DFT results

Within r2SCAN+rVV10, the band of the Mo-N stretch of N bonded to two C and Mo (one mode per cell) at the reacting site after the step O-H* + Mo(NtBu)2(NMe2)2 → O-Mo(NtBu)2(NMe2)* + HNMe2 on OH-terminated α-cristobalite SiO2(101) with 4.9 single Si-OH groups per nm² (A_cell = 1.6 nm²) (remark: the product may have lower forms) is found to have a bond length averaged over the stretching bonds of 1.937 angstrom, a Cartesian IFC between the bonded atoms in the bond direction of 20.5 eV/Å² and a band composition (share of the assigned motion) of 22 %.